First-principles data

* LaNi2Ir in R3m: r²SCAN ΔE_f -0.38 eV per atom
* Pd2AgSb2 in C2/m: r²SCAN ΔE_f -0.25 eV per atom
* TlAc₂CoO₆ in P4mm, tetragonal: r²SCAN+U ΔE_f -2.30 eV per atom
* PmZn₃P₃ in P6₃/mmc, hexagonal: r²SCAN ΔE_f -0.74 eV per atom
* Mg₅AgAu₂In₂ in P4/mbm, tetragonal: r²SCAN ΔE_f -0.29 eV per atom
* Rb₂CuBr₄ in P4/mmm, tetragonal: r²SCAN+rVV10 ΔE_f -1.31 eV per atom
* TlCuRhBr6 in C2: r²SCAN+rVV10 ΔE_f -0.54 eV per atom
* Al₅As₃S₃ in Pmm2, orthorhombic: r²SCAN ΔE_f -0.88 eV per atom
* PdGe₁₃Si₁₇P in P1, triclinic: r²SCAN ΔE_f 0.02 eV per atom
* Hg₂SiF₈ in C2/m, monoclinic: r²SCAN ΔE_f -2.40 eV per atom
* Sc₄C₇ in P2₁/c, monoclinic: r²SCAN ΔE_f -0.44 eV per atom
* CaC in P4/mmm: r²SCAN ΔE_f -0.10 eV per atom
* Rb₂PbHfS₄ in C2/c, monoclinic: r²SCAN+rVV10 ΔE_f -1.48 eV per atom
* Cs₃AcNp₂O₉ in P3̄m1, trigonal: r²SCAN+U ΔE_f -2.85 eV per atom
* Y₆InGa₂ in Immm, orthorhombic: r²SCAN ΔE_f -0.54 eV per atom
* Ba4Ga3Si20 in Pm-3n: r²SCAN ΔE_f -0.23 eV per atom